Calculated properties

We ran r²SCAN on BaSb2B4O12 in C2/c and found that its shortest B–O bond length is 1.36 Å, its shortest Sb–O bond length is 1.94 Å and its shortest Ba–O bond length is 2.81 Å.

We ran HSE on the (100) Ca₂MnO₄ surface in I4/mmm, tetragonal (Ca₂MnO₄ termination above Ca₂MnO₄, from the bulk band edges) and found that its conduction band minimum below the vacuum level is 3.4 eV.

We ran r²SCAN on a dilute Te dopant in Co₂Al₅ in P6₃/mmc, hexagonal (remark: it replaces Al) and found that its solution enthalpy at the solid solubility limit is 3.01 eV and its solute misfit volume is 9.6 Å³ per solute atom.

When lithium at the calcium position in Na₂Ca₃B₅O₈(SO₄)₂(OH)₂Cl in C2/c, monoclinic (at (0, 0.39, 0.25) on a 4e lattice site) is calculated with DD-RSH-CAM (remark: further charges may be stable), the acceptor ionization energy (0/−) is 2.78 eV and the (0/−) level's depth below the conduction band minimum is 7.26 eV.

When Cu₂PtBr₆ in R-3, rhombohedral is calculated with r2SCAN+rVV10, the calculated monolayer energy gap is 0.95 eV, the calculated minimum direct band gap of the monolayer is 1.05 eV and the calculated monolayer bandgap with SOC is 0.96 eV.

We ran r²SCAN on the (130) Zr₃PbO surface in Cmcm, orthorhombic (Pb termination above 3 Zr) and found that its surface energy per unit area is 1.0 J m-2.

When a lanthanum vacancy defect in rhombohedral perovskite LaAlO₃ is calculated with r2SCAN with HSE06 band edges, the zero-phonon line energy E_ZPL for capture of an electron by the defect with charge -2 is 4.05 eV, the structural relaxation energy after a defect of charge -2 captures an electron is 1.14 eV, the average vibrational quantum for electron capture by a centre of charge -2 is 61 meV, the Huang–Rhys factor (lower bound) for electron capture in the -2 charge state is 18.7, the configuration-coordinate crossing-point barrier for electron capture by the -2 charge state is 1.87 eV and the PL band maximum ħω_max for radiative capture of a CBM electron in charge state -2 is 2.91 eV.

When the (010) surface of BaSrSiS4 in P21/m (ending in half a plane of S over BaSrSiS2) is calculated with r2SCAN+rVV10, the surface energy per unit area is 0.5 J m-2.

We ran r2SCAN+rVV10 on MgAu2HF11 in P21/c and found that its heat of formation is -1.7 eV per atom.

When an oxygen vacancy defect in calcite-type ScBO₃ is calculated with r2SCAN with HSE06 band edges, the no. of unpaired e⁻ (charge +2) is 0.00, the no. of unpaired e⁻ (charge +1) is 1, the no. of unpaired e⁻ (charge 0) is 0.00, the no. of unpaired e⁻ (charge -1) is 1 and the no. of unpaired e⁻ (charge -2) is 0.00.

When oxygen at the nitrogen position in alpha-P₃N₅ in C2/c, monoclinic (at (0.13, 0.36, 0.19), Wyckoff 8f) is calculated with r2SCAN with HSE06 band edges, the (+/−) level relative to the valence band maximum is 3.12 eV and the (+/−) level's depth below the conduction band minimum is 1.93 eV.

We ran r2SCAN with HSE06 band edges on fluorine at the selenium position in wurtzite-stannite Cu₂CdGeSe₄ (Wyckoff site 4b, x = 0.23, y = 0.85, z = 0.86) and found that its (+/−) level relative to the valence band maximum is 0.76 eV and its (+/−) level's depth below the conduction band minimum is 0.17 eV.